First-principles data

P1 S3 Zr3 (space group I4_132); r2SCAN+SOC; VB spin splitting 32 meV; spin splitting Δ_CB 4 meV
C6H6BrCdNO3 (space group P-1); r2SCAN+SOC; VB spin splitting 0.00 meV; VB spin-splitting coefficient α 0.00 eV Å; spin splitting Δ_CB 0.00 meV; spin-splitting coefficient α_CB 0.00 eV Å
Ga2Te3 (space group P21/c); r2SCAN+SOC; VB spin splitting 0.00 meV; VB spin-splitting coefficient α 0.00 eV Å; spin splitting Δ_CB 0.00 meV; spin-splitting coefficient α_CB 0.00 eV Å
Ac1 Al1 H6 (space group R-3m); r2SCAN+SOC; VB spin splitting 0.00 meV; VB spin-splitting coefficient α 0.00 eV Å; spin splitting Δ_CB 0.00 meV; spin-splitting coefficient α_CB 0.00 eV Å
O6 Sb1 Sr2 Y1 (space group P2_1/c); r2SCAN+SOC; VB spin splitting 0.00 meV; VB spin-splitting coefficient α 0.00 eV Å; spin splitting Δ_CB 0.00 meV; spin-splitting coefficient α_CB 0.00 eV Å
Cu1 O12 P3 Th2 (space group C2/c); r2SCAN+SOC; VB spin splitting 0.00 meV; VB spin-splitting coefficient α 0.00 eV Å; spin splitting Δ_CB 0.00 meV; spin-splitting coefficient α_CB 0.00 eV Å
O1 Po1 Rb4 (space group Cmcm); r2SCAN+SOC; VB spin splitting 0.00 meV; VB spin-splitting coefficient α 0.00 eV Å; spin splitting Δ_CB 0.00 meV; spin-splitting coefficient α_CB 0.00 eV Å
Bi5 Br1 O7 (space group Cmce); r2SCAN+SOC; VB spin splitting 0.00 meV; VB spin-splitting coefficient α 0.00 eV Å; spin splitting Δ_CB 0.00 meV; spin-splitting coefficient α_CB 0.00 eV Å
Y3PO3 (space group C2/m); r2SCAN+SOC; VB spin splitting 0.00 meV; VB spin-splitting coefficient α 0.00 eV Å; spin splitting Δ_CB 0.00 meV; spin-splitting coefficient α_CB 0.00 eV Å
6H-perovskite Ba4Sb2O9 (space group P6_3/mmc); r2SCAN+SOC; VB spin splitting 0.00 meV; VB spin-splitting coefficient α 0.00 eV Å; spin splitting Δ_CB 0.00 meV; spin-splitting coefficient α_CB 0.00 eV Å
BaBi6O4(PO4)4 (space group P-1); r2SCAN+SOC; VB spin splitting 0.00 meV; VB spin-splitting coefficient α 0.00 eV Å; spin splitting Δ_CB 0.00 meV; spin-splitting coefficient α_CB 0.00 eV Å
strontium hexaaluminate (space group P6_3mc); r2SCAN+SOC; VB spin splitting 0.00 meV; spin splitting Δ_CB 0.00 meV
C6H14Cl4N4 (space group Pnnm); r2SCAN+SOC; VB spin splitting 0.00 meV; VB spin-splitting coefficient α 0.00 eV Å; spin splitting Δ_CB 0.00 meV; spin-splitting coefficient α_CB 0.00 eV Å
C18H15Cl6NO5 (space group P1); r2SCAN+SOC; VB spin splitting 0.00 meV; spin splitting Δ_CB 0.00 meV
K4 S4 Zr1 (space group P-1); r2SCAN+SOC; VB spin splitting 0.00 meV; VB spin-splitting coefficient α 0.00 eV Å; spin splitting Δ_CB 0.00 meV; spin-splitting coefficient α_CB 0.00 eV Å
Cl2 N2 Pb1 (space group C2/m); r2SCAN+SOC; VB spin splitting 0.00 meV; VB spin-splitting coefficient α 0.00 eV Å; spin splitting Δ_CB 0.00 meV; spin-splitting coefficient α_CB 0.00 eV Å